crystal; space group; case; theory; result
monoclinic Co5Pd3; C2/m; -4.5% uniaxial strain along [010], other dimensions held; vdW-DF-cx; net magnetization 1.19 μB per atom
Si2GeSn; Cm; -; DFT (LDA); volume per atom 23.4 A^3/atom